compound & system & functional & remark & result \\
\hline
HCOOH adsorbed on Ru(10-15) precovered with 0.6 cymene per nm² & 1.69 nm² cell, cymene: p-cymene & rev-vdW-DF2 & an adsorbed state may be short-lived; the search may have missed a lower arrangement of the layer & shortest bond from adsorbate O to surface Ru 2.03 Å; shortest bond from adsorbate C to surface Ru 2.14 Å; longest O-C bond length within the adsorbate 1.45 Å; C-H bond length within the adsorbate 1.10 Å; O-H bond length within the adsorbate 0.98 Å \\
acetone adsorbed on bare RuO2(110) & coverage 0.85 per nm², intact & r2SCAN+rVV10 & the slab's magnetism is unchecked; the slab's magnetism is probably much exaggerated & shortest bond from adsorbate O to surface Ru 2.11 Å; largest change in C-O bond length on adsorption 0.021 Å; largest change in C-C bond length on adsorption -0.020 Å; largest change in C-H bond length on adsorption 0.014 Å \\
CF$_{3}$COOH adsorbate on a clean RuAl(110) substrate & coverage 1.00 × 10¹⁴ cm⁻², molecular state & r2SCAN+rVV10 & - & shortest bond from adsorbate O to surface Ru 2.23 Å; shortest bond from adsorbate C to surface Ru 2.05 Å; shortest bond from adsorbate O to surface Al 1.93 Å; largest change in C-O bond length on adsorption 0.167 Å; largest change in C-C bond length on adsorption -0.021 Å; largest change in C-F bond length on adsorption 0.018 Å \\